- ordered Ga0.4Al0.6P in C2, No. 5, (100) face, thickness t = 12.9 Å: HSE03 ionisation energy 5.43 eV
- CaHfO3 in R-3, No. 148, (10-11) face, thickness t = 9.1 Å: r²SCAN+D3(BJ) ionisation energy 5.35 eV
- Y2VIr3 in R-3m, No. 166, neutral v(Y) defect, supercell size: 24 atoms, reference: pure elements: SevenNet-0 (machine-learned potential) defect formation energy 2.35 eV
- palmierite-type Ba3Nb2O8, Ge(Nb) defect, 1 out of 4: MGGAC calculated largest spacing between adjacent energy levels near the Fermi level 5.383 eV, calculated energy gap between occupied and unoccupied states 0.000 eV
- CaGa4O7 in C2/c, Cu substituting for Ga (site 2 of 2), 1 in 8: AM05+U net magnetic moment of the simulation cell (spin only) 2 μ_B, highest spin moment of any atom 0.897 μ_B
- Sr2Cu, (110)-oriented film, approximately 8 Å thick, with Mg on the outermost Cu sites: hybrid DFT (HSE06) calculated bandgap energy 0.00 eV
- Ba2MgS2I2 in I4/mmm, (100) surface, 7.4 Å film: DFT (PBEsol) specific surface energy 0.48 J/m^2
- V15Rh in Pm-3m, No. 221, neutral v(V) defect (site 1 of 4), supercell size: 32 atoms, chemical potential limit: Rh-rich: optB88-vdW (remark: doubtful: it includes the strain energy of another functional's geometry) defect formation energy 2.48 eV
- Cd2Hg2STe3 in R3m, (11-20) surface, 6.7 Å film: r²SCAN+SOC (remark: doubtful: it includes the strain energy of another functional's geometry) specific surface energy 0.21 J/m^2
- WAs in I41md, No. 109, (110) face, thickness t = 4.7 Å: DFT (r2SCAN) mean NN distance 2.522 Å, distance between the top and bottom atomic planes of the slab 3.974 Å, minimum nearest-neighbour distance 2.478 Å
- PtAgCu2 in I4/mmm: DFT (PBEsol) c13 171.4 GPa, c33 190.5 GPa, c44 103.3 GPa, ν (Hill average) 0.364, longitudinal wave speed c_L in a polycrystal 4.386 km/s, S-wave velocity of the polycrystalline material 2.025 km/s
- In2Au2Sn in P-3m1, No. 164, Li(Au) defect, 1 out of 12: r²SCAN+SOC (remark: doubtful: it includes the strain energy of another functional's geometry) substitution energy E_sub -0.37 eV
- Rb2GeClIBr2 in Immm, No. 71: PBEsol+D3(BJ) E_f -1.48 eV per atom
- LaRhNP in P4/nmm, No. 129, (100) face, thickness t = 3.9 Å: DFT (r2SCAN) specific surface energy 1.27 J/m^2
- ordered Cd0.125Zn0.875S0.625Se0.375 in P3m1, No. 156, N(S) defect (site 2 of 5), 1 out of 15: hybrid DFT (HSE06) calculated largest spacing between adjacent energy levels near the Fermi level 2.451 eV, calculated energy gap between occupied and unoccupied states 0.000 eV
- IrGe4 in P3121, No. 152, Ru(Ir) defect, 1 out of 6: MS0 (remark: doubtful: it includes the strain energy of another functional's geometry) substitution energy E_sub 0.36 eV
- Y3ScAg2 in P4/mmm, (101) surface, 13.6 Å film: DFT (r2SCAN) E_vac − E_F 3.41 eV
- Sr2Te3Se3 in Cm: DFT (PBEsol) ν (Hill average) 0.244, longitudinal wave speed c_L in a polycrystal 3.463 km/s, S-wave velocity of the polycrystalline material 2.016 km/s, elastic-constant Debye temperature T_D 220.6 K
- Hf3ZrS5Te3 in Pm, neutral S vacancy (site 2 of 5), 24-atom cell: r²SCAN+D3(BJ) mean outward NN displacement Δr around the defect 0.072 Å, largest host-atom relaxation distance 0.120 Å
- Cu3PSe4 in I-42m, No. 121, Si(P) defect, 1 out of 4: N12 calculated energy gap between occupied and unoccupied states 0.000 eV
- Tl2TiCl2Br4 in C2/m, No. 12, (110) face, thickness t = 11.5 Å: vdW-DF2 electron affinity 5.33 eV
- AcOCl in P4/nmm, No. 129, (100) face, thickness t = 6.3 Å: hybrid DFT (HSE06) mean NN distance 2.630 Å, distance between the top and bottom atomic planes of the slab 4.211 Å, minimum nearest-neighbour distance 2.355 Å
- Ga4GeSb2Te in I-42m, Cd substituting for Ga, 1 in 16: hybrid DFT (HSE06) calculated largest spacing between adjacent energy levels near the Fermi level 0.597 eV, calculated energy gap between occupied and unoccupied states 0.000 eV
- cubic RbCdF3, Ag(Cd) defect, 1 out of 7: DFT (PBEsol) net magnetic moment of the simulation cell (spin only) 1 μ_B, highest spin moment of any atom 0.513 μ_B
- Sc3Si in Pnma, No. 62, (010) face, thickness t = 12.6 Å: DFT (r2SCAN) E_vac − E_F 3.13 eV
- CsBe2I5 in C2, Te substituting for I (site 1 of 3), 1 in 20: TM calculated largest spacing between adjacent energy levels near the Fermi level 3.263 eV, calculated energy gap between occupied and unoccupied states 0.523 eV
- K3OBr in P4/mbm, No. 127, (100) face, thickness t = 7.3 Å: DFT (PBEsol) electron affinity 1.12 eV
- lithium niobite (LiNbO2), In(Li) defect, 1 out of 8: DFT (r2SCAN) lattice parameter a 2.930 Å, c 11.03 Å, ⟨d_NN⟩ (dopant site, 6-fold coordination) 2.406 Å, ΔV/V (per-atom volumes) 7.605 %
- ordered HfS0.5Te1.5 in Pm, No. 6, P(Te) defect (site 2 of 3), 1 out of 12: r²SCAN+D3(BJ) substitution energy E_sub 0.91 eV
- SrMgSn in Pnma, No. 62, (010) face, thickness t = 7.3 Å: DFT (r2SCAN) electron affinity 3.47 eV
- NpSb in Fm-3m, No. 225, (001) face, thickness t = 12.2 Å: PBEsol+D3(BJ)-ATM mean density of states in a window of roughly ±0.2 eV centred on E_F 3.987 states/eV per atom, electron spin polarization in an energy window around E_F 96.49 %, highest spin moment of any atom 3.648 μ_B
- VMo4 in C2/m, No. 12, (100) face, thickness t = 12.6 Å: PET-OMat-S (machine-learned potential) specific surface energy 2.82 J/m^2